We ran r²SCAN on Ba₃TaTi₂O₉ (P4/mmm, No. 123) and found that its magnetic moment per atom is 0.05 μB/atom. We ran GGA-PBE on BaMnSO₂ (P4/mmm, No. 123) and found that its magnetic moment per atom is 0.00 μB/atom. We ran r²SCAN on BaMnGa₄O₈ (Imm2, No. 44) and found that its magnetic moment per atom is 0.36 μB/atom. We ran optB86b-vdW on Mn₂As (dimanganese arsenide) (P6̄2m, No. 189) and found that its magnetic moment per atom is 1.67 μB/atom. When CoNiRh4S8 (F-43m) is calculated with PW91, the magnetic moment per atom is 0.07 μB/atom. When Li₄Co₃OF₈ (Cm, No. 8) is calculated with WC, the magnetic moment per atom is 0.56 μB/atom. When a 2D form of MnBiSbTe₄ (+3.6% in-plane biaxial strain) is calculated with r²SCAN+rVV10, the magnetic moment per atom is 0.71 μB/atom. We ran PBE+U on Mg₂GdPtCd₂ (P6̄2m, No. 189) and found that its magnetic moment per atom is 1.24 μB/atom. When BaSb2Co2O7 (C2) is calculated with PBE+U, the magnetic moment per atom is 0.00 μB/atom. We ran HSE on NbCrN₂ (P4/mmm, No. 123) ([100] axis strained uniaxially by -3%) and found that its magnetic moment per atom is 0.60 μB/atom. When LaNi6Si4 (P-6m2) is calculated with GGA-PBE, the magnetic moment per atom is 0.00 μB/atom. We ran r²SCAN on Li₂Cr₂TeO₆ (C2/m, No. 12) and found that its magnetic moment per atom is 0.00 μB/atom. We ran GGA-PBEsol on CdNi3O4 (C2/m) and found that its magnetic moment per atom is 0.00 μB/atom. When Fe0.5Ni0.5 (alloy, Fm-3m) is measured, the saturation moment per atom is 1.56 μB (single crystal, 300 K, disordered, volume magnetization). We ran GGA-PBE on tetrataenite (NiFe) and found that its magnetic moment per atom is 1.65 μB/atom. When Ti₃Co₃SiGe₂ (P6̄, No. 174) is calculated with GGA-PBEsol, the magnetic moment per atom is 0.01 μB/atom. We ran GGA-PBEsol on cubic rubidium hexafluoromanganate(IV) (+1.6% (111) biaxial strain, out-of-plane dimension fixed) and found that its magnetic moment per atom is 0.33 μB/atom.